Calculated properties

## Ni<sub>2</sub>InAlO<sub>5</sub> (C2/m, monoclinic)
r²SCAN+U results
density: 6.03 g/cm³
energy above competing phases: 80 meV/atom

## Ni<sub>2</sub>Co<sub>3</sub>V<sub>3</sub>B<sub>9</sub>N<sub>9</sub>Cl<sub>16</sub> (P3m1, trigonal)
r²SCAN+rVV10 results
density: 2.96 g/cm³
cohesive energy: 5.16 eV/atom